First-principles data

compound  system  functional  remark  initial-state O 1s core-level shift (CLS) from the mean O binding energy in the defect-free film [eV]  initial-state ΔBE(O 1s) vs. the same atom without the defect [eV]
low-density a-InGaZnO<sub>4</sub> model with ρ = 4.75 g·cm⁻³  O atom (bonded to 1 In, 1 Ga and 2 Zn; 3.76 Å from the defect) at interstitial H (charge -1; as H on metal; nearest metals Ga at 1.6 Å, Ga at 3.3 Å, Zn at 3.5 Å, Zn at 3.5 Å and Ga at 3.6 Å)  r²SCAN  not checked against measurements; a learned potential made the glass; usually not the lowest form at this charge; includes a lasting rearrangement of the glass; without the cell's charged background, about 0.2 eV higher per unit of positive charge; with the core hole its sign may differ  0.37  -0.12